GGA-PBEsol predicts that the band of the Si-O stretch of O bonded to Hf and Si (mixed with the Hf-O stretch of O bonded to Hf and Si; one mode per cell) at the reacting site after the step O-HfCl3* + MeOH → O-HfCl2(OMe)* + HCl (earlier: HfCl4 binds at O-H and loses Cl as HCl) on α-cristobalite SiO2(101) with 4.9 single silanols per nm² (1.6 nm² cell) (remark: such values missed their lab check in r2SCAN+rVV10; the product may have lower forms) has a harmonic vibrational frequency of 1008 cm^-1.